monoclinic HfO2 in P21/c, In on Hf's site next to interstitial H, charge -1, spin 1/2, about C1 symmetry, nucleus: O with 4 Hf at 2.12 to 2.28 Å, 2.14 Å from the atom with the most spin | PBEsol on HSE06 geometries (remark: this charge is never the stable one; the sign means little, as η is near 1) | ¹⁷O nuclear quadrupole coupling e²Qq/h -0.29 MHz
corundum (Al2O3), Pt_Al, charge -2, spin 1/2, about C1 symmetry, nucleus: O with 3 Al at 1.78 to 1.88 Å, 2.54 Å from the atom with the most spin | r2SCAN on HSE06 geometries (remark: this charge is never the stable one) | ¹⁷O nuclear quadrupole coupling e²Qq/h 2.48 MHz | ∫(ρ↑ − ρ↓) dV over the atom's Voronoi cell 0.051 electrons
HfZrO4 in Pc, Sc_Hf-Ti_Hf, polar orthorhombic phase, Hf and Zr in alternate (001) planes, charge 0, spin 1/2, about C1 symmetry, nucleus: O with 1 Sc at 2.16 Å, 1 Ti at 2.16 Å, 1 Zr at 2.28 Å and 2 O at 2.40 to 2.48 Å, with the most spin | r2SCAN on HSE06 geometries (remark: a lower, rearranged state exists) | ¹⁷O nuclear quadrupole coupling e²Qq/h -11.5 MHz | ∫(ρ↑ − ρ↓) dV over the atom's Voronoi cell 0.715 electrons
m-ZrO2, Ag_Zr, charge +2, spin 1/2, about C1 symmetry, nucleus: O with 3 Zr at 2.17 to 2.24 Å, with the most spin | r2SCAN on HSE06 geometries (remark: a lower, rearranged state exists) | ¹⁷O nuclear quadrupole coupling e²Qq/h -11.4 MHz | ∫(ρ↑ − ρ↓) dV over the atom's Voronoi cell 0.707 electrons